DFT results

| crystal | symmetry | system | functional | result |
|---|---|---|---|---|
| BaZnP2O7 | P-1 | missing oxygen atom, on the 2i (0.07, 0.89, 0.3) site | r2SCAN with HSE06 band edges | unpaired electrons (charge +2) 0.00; unpaired electrons (charge 0) 0.00; unpaired electrons (charge -1) 1; unpaired electrons (charge -2) 0.00 |
| CuAu-I ordered InGaAs2 | P-4m2 | substitutional silicon on the indium site adjacent to substitutional zinc on the gallium site, ordered alloy | r2SCAN | binding energy (positive if they attract) (Si_In(+1) + Zn_Ga(-1) → Si_In–Zn_Ga(0)) 0.28 eV |